DFT results

Compound	Symmetry	Functional	Result
ZrOSe	P213	DFT-r2SCAN	total magnetic moment per atom 0.00 μB per atom
CuFe₂	Fmmm	DFT-r2SCAN	ΔE_f 0.04 eV/atom